DFT results

With r²SCAN, we obtain for C11b MoSi<sub>2</sub> with Sn substituted on Si sites at the (112)[1-10] symmetric tilt grain boundary (substitutional at the most compressed Si site, one solute per 0.82 nm²) (remark: not checked against measurements) a ΔE<sub>seg</sub> from a substitutional site in bulk MoSi<sub>2</sub> (negative = attractive) of 0.38 eV.